Computed values

HSE06 gives the (10-2) surface of Ba4Bi2O9 in P-1 (ending in O over Ba2Bi4O8, from the bulk band edges) an ionization potential (IP) of 5.68 eV.
r2SCAN gives MoCuO4-III(0 0 1) surface (terminated by O over O and Mo, from the bulk band edges) an ionization potential (IP) of 8.36 eV.